Simulation summary

Eliashberg theory (on r2SCAN's linear response, with PBEsol's spin-orbit correction) run on Y2Ir3Si [No. 166], spin-orbit: if heavy finished: intrinsic coherence length ξ0 (r²SCAN, SOC-corrected where applicable) = 87 nm, relative width of the superconducting gap distribution on the Fermi surface in r2SCAN, with any spin-orbit coupling correction = 34 %, λep⟨(ħω)²⟩ in r²SCAN, including any correction for spin–orbit coupling = 197 meV², μ₀H_c(0 K) = 44 mT
Eliashberg theory (on r2SCAN's linear response, with PBEsol's spin-orbit correction) run on Mg6Sn2Sb [P-3m1], spin-orbit: if heavy finished: intrinsic coherence length ξ0 (r²SCAN, SOC-corrected where applicable) = 4980 nm, λep⟨(ħω)²⟩ in r²SCAN, including any correction for spin–orbit coupling = 92 meV²
Eliashberg theory (on r2SCAN's linear response, with PBEsol's spin-orbit correction) run on HfZrNbTe2 [No. 107], spin-orbit: if heavy finished: intrinsic coherence length ξ0 (r²SCAN, SOC-corrected where applicable) = 1439 nm, λep⟨(ħω)²⟩ in r²SCAN, including any correction for spin–orbit coupling = 115 meV²
Eliashberg theory (on r2SCAN's linear response, with PBEsol's spin-orbit correction) run on ThPtSi3 [No. 107], spin-orbit: if heavy finished: intrinsic coherence length ξ0 (r²SCAN, SOC-corrected where applicable) = 194 nm, λep⟨(ħω)²⟩ in r²SCAN, including any correction for spin–orbit coupling = 332 meV²
Eliashberg theory (on r2SCAN's linear response, with PBEsol's spin-orbit correction) run on Ta8W [No. 139], spin-orbit: if heavy finished: intrinsic coherence length ξ0 (r²SCAN, SOC-corrected where applicable) = 72 nm, relative width of the superconducting gap distribution on the Fermi surface in r2SCAN, with any spin-orbit coupling correction = 31 %, λep⟨(ħω)²⟩ in r²SCAN, including any correction for spin–orbit coupling = 168 meV²
Eliashberg theory (on r2SCAN's linear response, with PBEsol's spin-orbit correction) run on ZrTa2 [No. 164], spin-orbit: if heavy finished: intrinsic coherence length ξ0 (r²SCAN, SOC-corrected where applicable) = 10 nm, relative width of the superconducting gap distribution on the Fermi surface in r2SCAN, with any spin-orbit coupling correction = 23 %, λep⟨(ħω)²⟩ in r²SCAN, including any correction for spin–orbit coupling = 220 meV²
Eliashberg theory (on r2SCAN's linear response, with PBEsol's spin-orbit correction) run on CaIrSi3 [No. 107], spin-orbit: if heavy finished: intrinsic coherence length ξ0 (r²SCAN, SOC-corrected where applicable) = 133 nm, relative width of the superconducting gap distribution on the Fermi surface in r2SCAN, with any spin-orbit coupling correction = 40 %, λep⟨(ħω)²⟩ in r²SCAN, including any correction for spin–orbit coupling = 414 meV²
Eliashberg theory (on r2SCAN's linear response, with PBEsol's spin-orbit correction) run on Y2AuC2 [No. 139], spin-orbit: if heavy finished: intrinsic coherence length ξ0 (r²SCAN, SOC-corrected where applicable) = 1373 nm, λep⟨(ħω)²⟩ in r²SCAN, including any correction for spin–orbit coupling = 694 meV²